PBEsol run on NaAlSe2 in C2/m, (001) surface, 5.6 Å film finished: surface formation energy = 0.51 J m-2
MACE-MPA-0 (machine-learned potential) run on In2Al2AsSb3 in P3m1, (11-20) surface, 6.6 Å film finished: surface formation energy = 0.39 J m-2
PET-OMat-S (machine-learned potential) run on Li2UN2 in P-3m1, (10-11) surface, 10.5 Å film finished: surface formation energy = 0.66 J m-2
LDA run on Zr2TiN in Immm, (100) surface, 6.6 Å film (remark: doubtful: it includes the strain energy of another functional's geometry) finished: surface formation energy = 2.54 J m-2
r²SCAN run on Pt2AuAg3 in P-3m1, (0001) surface, 14.1 Å film finished: surface formation energy = 1.04 J m-2
SevenNet-l3i5 (machine-learned potential) run on As1 Pt1 Sb1 in P2_1/c, (0 0 1) face, 12.5 Å film finished: surface formation energy = 0.56 J m-2
PBEsol run on ordered IrIn0.2Ga0.8 in P4/mmm, (1 1 0) face, 4.2 Å film finished: surface formation energy = 1.78 J m-2
TM run on O3 Sr1 Ti1 in P2_1/m, (0 1 0) face, 3.8 Å film (remark: doubtful: it includes the strain energy of another functional's geometry) finished: surface formation energy = 0.82 J m-2
PET-OMat-S (machine-learned potential) run on Co1 Pt2 in I4_1/amd, (1 1 0) face, 6.7 Å film finished: surface formation energy = 2.17 J m-2
PET-MAD-S 1.6 (machine-learned potential) run on Ga1 Pd1 Y1 in Pnma, (0 0 1) face, 15.0 Å film finished: surface formation energy = 1.63 J m-2
EAM (force field) run on Fe1 Ni5 Pd2 in I4/mmm, (1 0 0) face, 7.3 Å film finished: surface formation energy = 1.69 J m-2
r2SCAN+D3(BJ)-ATM run on Al1 Ga3 Zr3 in C2/m, (1 0 0) face, 9.7 Å film (remark: doubtful: it includes the strain energy of another functional's geometry) finished: surface formation energy = 1.89 J m-2
optPBE-vdW run on Ta1 Ti2 Zn6 in P6/mmm, (10-10) face, 12.6 Å film (remark: doubtful: it includes the strain energy of another functional's geometry) finished: surface formation energy = 1.55 J m-2
PBEsol run on Cu1 Ge1 Sr1 in P6_3/mmc, (11-20) face, 6.2 Å film finished: surface formation energy = 1.03 J m-2
HISS run on Pd5 Sn1 in Cmmm, (0 1 0) face, 11.4 Å film (remark: doubtful: it includes the strain energy of another functional's geometry) finished: surface formation energy = 1.42 J m-2
PET-OMAD-S (machine-learned potential) run on LaYRhCu in F-43m, (110) surface, 7.4 Å film finished: surface formation energy = 0.91 J m-2
PBEsol run on half-Heusler NaCdAs, (1 1 0) face, 9.2 Å film finished: surface formation energy = 0.38 J m-2
r2SCAN+SOC run on Al3 Si2 Y2 in C2/m, (0 0 1) face, 12.9 Å film finished: surface formation energy = 1.24 J m-2
r²SCAN run on Ca2 O7 V2 in C2/m, (1 1 0) face, 5.6 Å film finished: surface formation energy = 0.66 J m-2
r²SCAN run on Ge1 Y1 in I4_1/amd, (0 0 1) face, 16.0 Å film finished: surface formation energy = 0.98 J m-2
MACE-MPA-0 (machine-learned potential) run on Y3GaSe2 in Immm, (010) surface, 11.5 Å film finished: surface formation energy = 0.71 J m-2
HSE06 run on As1 C2 In1 V4 in P-6m2, (11-20) face, 7.6 Å film (remark: doubtful: it includes the strain energy of another functional's geometry) finished: surface formation energy = 2.36 J m-2
N12 run on Mg2Si in Fm-3m, (311) surface, 22.9 Å film finished: surface formation energy = 1.36 J m-2
vdW-DF-cx run on SrZnO2 in R-3m, (11-20) surface, 3.8 Å film finished: surface formation energy = 0.74 J m-2